Computed values

We ran r²SCAN on orthorhombic Co3Ni5 (space group Cmmm, #65) and found that its spontaneous magnetization is 1.28 T and its spin polarization at the Fermi level is -66 %.

When rhombohedral F6Li3Pd (space group R-3, #148) is calculated with r²SCAN, the spontaneous magnetization is 0.10 T.

We ran r²SCAN on orthorhombic AlFe2 (space group Cmcm, #63) and found that its spontaneous magnetization is 1.56 T and its spin polarization at the Fermi level is -29 %.

We ran r²SCAN+U on double perovskite Ca2FeO6Re and found that its spontaneous magnetization is 0.30 T. When it is measured, the saturation moment per atom is 0.24 μB (double perovskite).

We ran r²SCAN+U on monoclinic F2FeH3K2O8P2 (space group P21, #4) and found that its spontaneous magnetization is 0.27 T.

We ran r²SCAN+U on rhombohedral BiF6Mo (space group R-3, #148) and found that its spontaneous magnetization is 0.27 T.

We ran r²SCAN+U+rVV10 on monoclinic Cl6PuTiTl (space group C2/c, #15) and found that its spontaneous magnetization is 0.30 T.

We ran r²SCAN+rVV10 on Ba2AgZnN (space group P21/m) and found that its spontaneous magnetization is 0.035 T and its spin polarization at the Fermi level is -3 %.

We ran r²SCAN+rVV10 on cubic AgCr4InTe8 (space group F-43m, #216) and found that its spontaneous magnetization is 0.36 T and its spin polarization at the Fermi level is 33 %.

When orthorhombic Ca2Rh3 (space group Cmce, #64) is calculated with r²SCAN, the spontaneous magnetization is 0.028 T and the spin polarization at the Fermi level is -22 %.

We ran r²SCAN+rVV10 on monoclinic I6Pu2Y (space group C2/m, #12) and found that its spontaneous magnetization is 0.43 T and its spin polarization at the Fermi level is 87 %.

We ran r²SCAN on orthorhombic Fe2Pd2PtRh (space group Pmc21, #26) and found that its spontaneous magnetization is 1.20 T and its spin polarization at the Fermi level is -50 %.

When monoclinic Fe2Ni (space group C2/m, #12) is calculated with r²SCAN, the spontaneous magnetization is 2.17 T and the spin polarization at the Fermi level is -66 %.

We ran r²SCAN on orthorhombic ordered Ba0.375Sr0.25Ca0.375 (space group Immm, #71) and found that its spontaneous magnetization is 0.009 T and its spin polarization at the Fermi level is 8 %.

We ran r²SCAN+U on rhombohedral Cr2CuMnO6 (space group R3, #146) and found that its spontaneous magnetization is 0.96 T and its spin polarization at the Fermi level is 100 %.

When orthorhombic CuFr2MnS4 (space group Fddd, #70) is calculated with r²SCAN+rVV10, the spontaneous magnetization is 0.10 T.